{"compound": "orthorhombic titanium disilicide (TiSi2)", "space_group": "Cmcm", "system": "free-standing (110) nanofilm (thickness 1.82 nm), 32 atomic planes thick, silicon outermost on each side, initially 0.40 Å from the silicon plane beneath, conduction along [1-10] at 300 K", "method": "RPBE on rescaled r²SCAN geometries", "remark": "not checked against measurements", "Sharvin conductance per unit width [G₀/nm]": 4.66, "Sharvin conductance per unit cross section GSh/A [×10¹⁵ S/m²]": 0.197, "(G_bal/A)/(G_bal/A)_bulk": 0.826, "(σ/τ)/(σ/τ)_bulk at equal constant τ": 0.564}
{"compound": "OsAl", "space_group": "Pm-3m", "system": "free-standing 1.82 nm thick (111) film, 21 atomic layers, both faces Al-terminated, 300 K, current along [1-21]", "method": "PBEsol on rescaled r²SCAN geometries", "remark": "not checked against measurements", "Sharvin conductance per unit width [G₀/nm]": 19.0, "Sharvin conductance per unit cross section GSh/A [×10¹⁵ S/m²]": 0.810, "(G_bal/A)/(G_bal/A)_bulk": 0.587, "(σ/τ)/(σ/τ)_bulk at equal constant τ": 0.318}
{"compound": "tetragonal HfAl3", "space_group": "I4/mmm", "system": "free-standing (112) nanofilm (thickness 0.23 nm), D0₂₂ structure, 1 atomic layer, 300 K, current along [1-10]", "method": "RPBE on rescaled r²SCAN geometries", "remark": "not checked against measurements; the relaxation wasn't fully converged; functionals differ widely on its moments", "Sharvin conductance per unit width [G₀/nm]": 1.25, "Sharvin conductance per unit cross section GSh/A [×10¹⁵ S/m²]": 0.407, "(G_bal/A)/(G_bal/A)_bulk": 0.896, "(σ/τ)/(σ/τ)_bulk at equal constant τ": 0.413}
{"compound": "orthorhombic nickel monosilicide (NiSi)", "space_group": "Pnma", "system": "free-standing (001) nanofilm (thickness 1.11 nm), 16 atomic layers, Si termination top and bottom, bulk-truncated d12(Si–Ni) = 0.59 Å, ordered O adatoms (5.9 nm⁻²) on the top face only, 300 K, I ∥ [100]", "method": "PBEsol on rescaled r²SCAN geometries", "remark": "not checked against measurements", "Sharvin conductance per unit width [G₀/nm]": 7.08, "Sharvin conductance per unit cross section GSh/A [×10¹⁵ S/m²]": 0.494, "(G_bal/A)/(G_bal/A)_bulk": 0.755, "(σ/τ)/(σ/τ)_bulk at equal constant τ": 0.488, "G_bal/G_bal,clean along the same crystal direction": 1.11}
{"compound": "Pt", "space_group": "Fm-3m", "system": "free-standing 0.68 nm thick (111) film, 3 atomic layers, with 7.5 H atoms/nm² adsorbed in an ordered layer on the top face, 300 K, current along [1-21]", "method": "PBEsol + non-self-consistent spin-orbit coupling", "remark": "not checked against measurements", "ballistic Landauer conductance per unit width at μ − EF = -0.2 eV [G₀/nm]": 11.7, "ballistic Landauer conductance per unit width at μ − EF = -0.1 eV [G₀/nm]": 11.7, "ballistic Landauer conductance per unit width at μ − EF = +0.1 eV [G₀/nm]": 12.3, "ballistic Landauer conductance per unit width at μ − EF = +0.2 eV [G₀/nm]": 10.4}
{"compound": "tetragonal Al3Ru2", "space_group": "I4/mmm", "system": "free-standing (110) nanofilm (thickness 0.44 nm), number of atomic layers: 2, T: 300 K, transport axis: [1-1-1]", "method": "PBEsol + non-self-consistent spin-orbit coupling on rescaled r²SCAN geometries", "remark": "not checked against measurements; functionals differ widely on its moments", "Sharvin conductance per unit width [G₀/nm]": 3.08, "Sharvin conductance per unit cross section GSh/A [×10¹⁵ S/m²]": 0.550, "(G_bal/A)/(G_bal/A)_bulk": 1.73, "(σ/τ)/(σ/τ)_bulk at equal constant τ": 1.25}
{"compound": "tetragonal Al3Os2", "space_group": "I4/mmm", "system": "free-standing (110) nanofilm (thickness 1.76 nm), number of atomic layers: 8, T: 300 K, transport axis: [1-10]", "method": "r²SCAN", "remark": "not checked against measurements", "ballistic Landauer conductance per unit width at μ − EF = -0.2 eV [G₀/nm]": 14.9, "ballistic Landauer conductance per unit width at μ − EF = -0.1 eV [G₀/nm]": 13.5, "ballistic Landauer conductance per unit width at μ − EF = +0.1 eV [G₀/nm]": 9.74, "ballistic Landauer conductance per unit width at μ − EF = +0.2 eV [G₀/nm]": 8.47}
{"compound": "trigonal Al3Cu2", "space_group": "P-3m1", "system": "free-standing (0001) nanofilm (thickness 0.5 nm), slab of 5 atomic planes cleaved to leave Al 0.95 Å above the underlying Cu plane on each face, conduction along [11-20] at 300 K", "method": "PBEsol on rescaled r²SCAN geometries", "remark": "not checked against measurements", "ballistic Landauer conductance per unit width at μ − EF = -0.2 eV [G₀/nm]": 7.41, "ballistic Landauer conductance per unit width at μ − EF = -0.1 eV [G₀/nm]": 7.41, "ballistic Landauer conductance per unit width at μ − EF = +0.1 eV [G₀/nm]": 6.42, "ballistic Landauer conductance per unit width at μ − EF = +0.2 eV [G₀/nm]": 5.75}
{"compound": "TaP", "space_group": "I41md", "system": "free-standing 0.57 nm thick (001) film, 4 atomic layers, unlike faces with the top one Ta-terminated, with 9 O atoms/nm² adsorbed in an ordered layer on the top face, 300 K, current along the more conductive in-plane <100> axis", "method": "PBEsol + non-self-consistent spin-orbit coupling on rescaled r²SCAN geometries", "remark": "not checked against measurements", "ballistic Landauer conductance per unit width at μ − EF = -0.2 eV [G₀/nm]": 3.38, "ballistic Landauer conductance per unit width at μ − EF = -0.1 eV [G₀/nm]": 3.87, "ballistic Landauer conductance per unit width at μ − EF = +0.1 eV [G₀/nm]": 4.19, "ballistic Landauer conductance per unit width at μ − EF = +0.2 eV [G₀/nm]": 4.17}
{"compound": "cubic cobalt disilicide (CoSi2)", "space_group": "Fm-3m", "system": "free-standing (100) nanofilm (thickness 1.24 nm), conduction along [001] at 300 K, ordered array of 7.1 oxygen adatoms per nm² on the upper face of 9 atomic layers ending in silicon on both sides", "method": "r²SCAN", "remark": "not checked against measurements; magnetic here, unlike the bulk, perhaps spuriously", "Sharvin conductance per unit width [G₀/nm]": 8.98, "Sharvin conductance per unit cross section GSh/A [×10¹⁵ S/m²]": 0.561, "(G_bal/A)/(G_bal/A)_bulk": 0.708, "(σ/τ)/(σ/τ)_bulk at equal constant τ": 0.507, "relative contribution of the majority spin channel to the total ballistic conductance [%]": 52, "G_bal/G_bal,clean along the same crystal direction": 0.610}
{"compound": "orthorhombic dinickel silicide (Ni2Si)", "space_group": "Pnma", "system": "free-standing (010) nanofilm (thickness 0.92 nm), number of atomic layers: 5, T: 300 K, transport axis: [100]", "method": "PBEsol on rescaled r²SCAN geometries", "remark": "not checked against measurements", "Sharvin conductance per unit width [G₀/nm]": 7.18, "Sharvin conductance per unit cross section GSh/A [×10¹⁵ S/m²]": 0.602, "(G_bal/A)/(G_bal/A)_bulk": 0.879, "(σ/τ)/(σ/τ)_bulk at equal constant τ": 0.610}
{"compound": "cubic gold (Au)", "space_group": "Fm-3m", "system": "free-standing (111) nanofilm (thickness 0.71 nm), 3-atomic-layer slab, ordered Cl adsorption on the top side at a coverage of 6.8 × 10¹⁴ atoms/cm², conduction along [1-21] at 300 K", "method": "r²SCAN", "remark": "not checked against measurements; the adsorbed atoms are so close that they probably repel and overlap", "ballistic Landauer conductance per unit width at μ − EF = -0.2 eV [G₀/nm]": 7.23, "ballistic Landauer conductance per unit width at μ − EF = -0.1 eV [G₀/nm]": 7.42, "ballistic Landauer conductance per unit width at μ − EF = +0.1 eV [G₀/nm]": 6.72, "ballistic Landauer conductance per unit width at μ − EF = +0.2 eV [G₀/nm]": 6.70}
{"compound": "tetragonal moly disilicide (MoSi2)", "space_group": "I4/mmm", "system": "free-standing (101) nanofilm (thickness 1.19 nm), 12 atomic layers, Si termination top and bottom, bulk-truncated d12(Si–Mo) = 0.99 Å, ordered F adatoms (7.4 nm⁻²) on the top face only, 300 K, I ∥ [1-1-1]", "method": "PBEsol on rescaled r²SCAN geometries", "remark": "not checked against measurements", "Sharvin conductance per unit width [G₀/nm]": 3.77, "Sharvin conductance per unit cross section GSh/A [×10¹⁵ S/m²]": 0.247, "(G_bal/A)/(G_bal/A)_bulk": 1.59, "(σ/τ)/(σ/τ)_bulk at equal constant τ": 0.806, "G_bal/G_bal,clean along the same crystal direction": 0.595}
{"compound": "tetragonal niobium monophosphide (NbP)", "space_group": "I41md", "system": "free-standing (100) nanofilm (thickness 0.67 nm), 4-atomic-layer slab, ordered O adsorption on the top side at a coverage of 2.6 × 10¹⁴ atoms/cm², conduction along [010] at 300 K", "method": "r²SCAN", "remark": "not checked against measurements; magnetic here, unlike the bulk, perhaps spuriously; functionals differ widely on its moments", "ballistic Landauer conductance per unit width at μ − EF = -0.2 eV [G₀/nm]": 2.91, "ballistic Landauer conductance per unit width at μ − EF = -0.1 eV [G₀/nm]": 2.22, "ballistic Landauer conductance per unit width at μ − EF = +0.1 eV [G₀/nm]": 2.43, "ballistic Landauer conductance per unit width at μ − EF = +0.2 eV [G₀/nm]": 2.90}
{"compound": "hexagonal osmium (Os)", "space_group": "P63/mmc", "system": "free-standing (0001) nanofilm (thickness 1.08 nm), 5-atomic-layer slab, ordered F adsorption on the top side at a coverage of 7.7 × 10¹⁴ atoms/cm², conduction along [11-20] at 300 K", "method": "r²SCAN", "remark": "not checked against measurements", "ballistic Landauer conductance per unit width at μ − EF = -0.2 eV [G₀/nm]": 15.1, "ballistic Landauer conductance per unit width at μ − EF = -0.1 eV [G₀/nm]": 14.7, "ballistic Landauer conductance per unit width at μ − EF = +0.1 eV [G₀/nm]": 16.3, "ballistic Landauer conductance per unit width at μ − EF = +0.2 eV [G₀/nm]": 17.0}
{"compound": "cubic AlSc", "space_group": "Pm-3m", "system": "free-standing (110) nanofilm (thickness 4.06 nm), number of atomic layers: 17, T: 300 K, transport axis: [001]", "method": "PBEsol on rescaled r²SCAN geometries", "remark": "not checked against measurements", "ballistic Landauer conductance per unit width at μ − EF = -0.2 eV [G₀/nm]": 19.4, "ballistic Landauer conductance per unit width at μ − EF = -0.1 eV [G₀/nm]": 18.9, "ballistic Landauer conductance per unit width at μ − EF = +0.1 eV [G₀/nm]": 18.6, "ballistic Landauer conductance per unit width at μ − EF = +0.2 eV [G₀/nm]": 20.2}
{"compound": "IrSi", "space_group": "Pnma", "system": "free-standing 1.66 nm thick (101) film, 24 atomic layers, both faces Ir-terminated and cut 0.21 Å above the next Si layer, 300 K, current along [10-1]", "method": "r²SCAN", "remark": "not checked against measurements; magnetic here, unlike the bulk, perhaps spuriously; functionals differ widely on its moments", "Sharvin conductance per unit width [G₀/nm]": 4.99, "Sharvin conductance per unit cross section GSh/A [×10¹⁵ S/m²]": 0.233, "(G_bal/A)/(G_bal/A)_bulk": 0.898, "(σ/τ)/(σ/τ)_bulk at equal constant τ": 0.740, "relative contribution of the majority spin channel to the total ballistic conductance [%]": 49}
{"compound": "cubic metallic rhodium (Rh)", "space_group": "Fm-3m", "system": "free-standing (111) nanofilm (thickness 3.08 nm), 14-atomic-layer slab, ordered H adsorption on the top side at a coverage of 8 × 10¹⁴ atoms/cm², conduction along [1-21] at 300 K", "method": "r²SCAN", "remark": "not checked against measurements; magnetic here, unlike the bulk, perhaps spuriously; functionals differ widely on its moments", "ballistic Landauer conductance per unit width at μ − EF = -0.2 eV [G₀/nm]": 69.4, "ballistic Landauer conductance per unit width at μ − EF = -0.1 eV [G₀/nm]": 68.7, "ballistic Landauer conductance per unit width at μ − EF = +0.1 eV [G₀/nm]": 67.3, "ballistic Landauer conductance per unit width at μ − EF = +0.2 eV [G₀/nm]": 66.3}
{"compound": "TaN", "space_group": "P-6m2", "system": "free-standing 3.05 nm thick (10-10) film, 24 atomic layers, unlike faces with the top one Ta-terminated, 300 K, current along [0001]", "method": "RPBE on rescaled r²SCAN geometries", "remark": "not checked against measurements", "ballistic Landauer conductance per unit width at μ − EF = -0.2 eV [G₀/nm]": 11.1, "ballistic Landauer conductance per unit width at μ − EF = -0.1 eV [G₀/nm]": 9.56, "ballistic Landauer conductance per unit width at μ − EF = +0.1 eV [G₀/nm]": 5.95, "ballistic Landauer conductance per unit width at μ − EF = +0.2 eV [G₀/nm]": 4.99}
{"compound": "tetragonal zirconium trialuminide (Al3Zr)", "space_group": "I4/mmm", "system": "free-standing (110) nanofilm (thickness 0.42 nm), D0₂₃, 3 layers, double-sided Al termination, 300 K, conduction along [1-10]", "method": "PBEsol + non-self-consistent spin-orbit coupling on rescaled r²SCAN geometries", "remark": "not checked against measurements; partly reconstructed from the ideal cut; very sensitive to the Fermi level", "ballistic Landauer conductance per unit width at μ − EF = -0.2 eV [G₀/nm]": 4.03, "ballistic Landauer conductance per unit width at μ − EF = -0.1 eV [G₀/nm]": 3.46, "ballistic Landauer conductance per unit width at μ − EF = +0.1 eV [G₀/nm]": 2.62, "ballistic Landauer conductance per unit width at μ − EF = +0.2 eV [G₀/nm]": 2.81}
{"compound": "hexagonal titanium (Ti)", "space_group": "P63/mmc", "system": "free-standing (10-11) nanofilm (thickness 1.78 nm), 16 atomic layers thick, both Ti surface layers 0.37 Å above the subsurface layer as cut, current in the [1-210] direction at 300 K", "method": "RPBE on rescaled r²SCAN geometries", "remark": "not checked against measurements; functionals differ widely on its moments", "Sharvin conductance per unit width [G₀/nm]": 12.3, "Sharvin conductance per unit cross section GSh/A [×10¹⁵ S/m²]": 0.530, "(G_bal/A)/(G_bal/A)_bulk": 0.855, "(σ/τ)/(σ/τ)_bulk at equal constant τ": 0.711, "relative contribution of the majority spin channel to the total ballistic conductance [%]": 50}
{"compound": "Pt2Si", "space_group": "I4/mmm", "system": "free-standing 2.96 nm thick (101) film, 27 atomic layers, both faces Pt-terminated and cut 0.82 Å above the next Si layer, 300 K, current along [010]", "method": "RPBE on rescaled r²SCAN geometries", "remark": "not checked against measurements", "Sharvin conductance per unit width [G₀/nm]": 15.4, "Sharvin conductance per unit cross section GSh/A [×10¹⁵ S/m²]": 0.397, "(G_bal/A)/(G_bal/A)_bulk": 0.813, "(σ/τ)/(σ/τ)_bulk at equal constant τ": 0.636}
{"compound": "cubic tantalum monocarbide (TaC)", "space_group": "Fm-3m", "system": "free-standing (111) nanofilm (thickness 1.16 nm), thickness 9 atomic layers, two Ta-terminated surfaces, T = 300 K, I ∥ [1-21]", "method": "r²SCAN", "remark": "not checked against measurements", "Sharvin conductance per unit width [G₀/nm]": 6.48, "Sharvin conductance per unit cross section GSh/A [×10¹⁵ S/m²]": 0.432, "(G_bal/A)/(G_bal/A)_bulk": 0.391, "(σ/τ)/(σ/τ)_bulk at equal constant τ": 0.173}
{"compound": "Ru2Si", "space_group": "Pnma", "system": "free-standing 0.8 nm thick (010) film, 4 atomic layers, 300 K, current along [001]", "method": "RPBE on rescaled r²SCAN geometries", "remark": "not checked against measurements", "Sharvin conductance per unit width [G₀/nm]": 2.99, "Sharvin conductance per unit cross section GSh/A [×10¹⁵ S/m²]": 0.286, "(G_bal/A)/(G_bal/A)_bulk": 0.537, "(σ/τ)/(σ/τ)_bulk at equal constant τ": 0.367}